Simulation summary

ordered Hf0.75Ti0.25O2 (Cmmm, no. 65)
functional: DFT (PBEsol)
conduction-band effective mass: 1.31 m0

Ca2Ni7P3Zn (I-4m2, no. 119)
functional: DFT (PBE)
volume per atom: 13.9 Å3/atom

Ag3KLi4S4 (P-43m, no. 215)
functional: MACE-MPA-0 (machine-learned potential)
remark: without LO-TO splitting
highest Γ-point phonon frequency: 315 cm-1

Pb3HfNb2O9 (Cmmm), +2.4% biaxial strain in the (001) plane
functional: DFT (PBEsol)
volume per atom: 13.9 Å3/atom

GeHfO8TiZr (I-4, no. 82), +0.8% biaxial strain in the (001) plane
functional: DFT (PBEsol)
directionally averaged hole effective mass (harmonic mean): 2.100 m0
ΔE vs. the undeformed cell: 1.790 meV atom⁻¹
mean in-plane normal stress in the tension-positive convention: 3.779 GPa

I2Mg (P4/mmm, no. 123)
functional: MACE-MPA-0 (machine-learned potential)
remark: doubtful: it includes the strain energy of another functional's geometry
enthalpy of formation: -0.82 eV/atom
expt.: I2Mg (P-3m1): formation enthalpy = -87.5 kcal/mol (298 K)

AlCaHfO6Sr (F-43m, no. 216), -4.5% biaxial strain in the (001) plane
functional: rVV10
N(E) within ~0.2 eV of E_F: 0.430 states/eV per atom
ΔE vs. the undeformed cell: 59.05 meV atom⁻¹
mean in-plane normal stress in the tension-positive convention: -17.98 GPa

Al3P2As (P3m1)
functional: GFN1-xTB (tight binding)
shear modulus (VRH average): 34.58 GPa
VRH-averaged elastic modulus E: 88.93 GPa
elastic constant C11: 123.6 GPa
elastic constant C12: 46.39 GPa
elastic constant C13: 37.74 GPa
elastic constant C33: 131.3 GPa